Compound, System, Method, Shortest scandium-molybdenum distance [angstrom], Bader-analysis charge state of the scandium solute (negative = electrons gained) [e], "Segregation-induced normal expansion of the grain boundary, relative to the undecorated boundary [angstrom]"
Sc at the Σ = 9 (114)[1-10] symmetric tilt grain boundary in bcc Mo, "taking the place of molybdenum atoms, 2.37 solute atoms per square nanometre", r2SCAN, 2.76, 1.52, 0.09